Simulation summary

CaRa₃O₄ [Cmmm]
functional: HISS+SOC
remark: without LO-TO splitting
ω_max(Γ): 448 cm^-1

zincblende MgTe
functional: GGA-PBEsol
G_Hill: 11.69 GPa
isotropic Young's modulus in the Voigt–Reuss–Hill (VRH) scheme: 31.67 GPa
elastic stiffness coefficient c11: 45.71 GPa
elastic stiffness coefficient c12: 31.61 GPa
elastic stiffness coefficient c44: 16.40 GPa
highest Γ-point phonon frequency of the simulation cell: 281.1 cm^-1

PtCoW₂ [Pmm2]
functional: r²SCAN
lattice parameter along the a axis: 2.700 Å
lattice constant b: 4.365 Å
cell parameter along the c axis: 4.805 Å
crystallographic density D_x: 18.23 g cm⁻³
average nearest-neighbor distance ⟨d_NN⟩: 2.681 Å

PbTe [P6₃/mmc], +1.6% uniaxial strain along [11-20], other dimensions held
functional: GGA-PBEsol
energy difference ΔE with respect to the unstrained lattice: 1.502 meV per atom
uniaxial stress σ (positive in tension): 0.876 GPa

Ga₃Sc₄N₇ [R3̄m]
functional: GGA-PBEsol
Θ_D (elastic): 752.1 K

Al₂Sc₃YN₆ [P2/m]
functional: vdW-DF3-opt2
calculated band gap: 0.35 eV

PtV₅ [Cmmm]
functional: HSE
minimum optical phonon frequency ω_min at the Γ point (imaginary modes negative): 153.3 cm^-1

ZnCuNi₂ [C2/m]
functional: LDA (VWN)
magnetic moment per atom: 0.00 μB/atom

Au₂CoSc₃ [P4/mmm], on the lattice of Sc3CoPd2
functional: LDA+SOC
calculated band gap: 0.00 eV

Nb₂ZrCN₂ [I4/mmm]
functional: HISS
electronic DOS in a window of about ±0.2 eV centered on the Fermi energy: 0.319 states/eV per atom

InMgLi₂ [Fm3̄m]
functional: r²SCAN
lattice parameter along the a axis: 6.674 Å
crystallographic density D_x: 3.418 g cm⁻³
average nearest-neighbor distance ⟨d_NN⟩: 2.890 Å

FeMnO₂ [P4/mmm]
functional: HSE
calculated band gap: 0.00 eV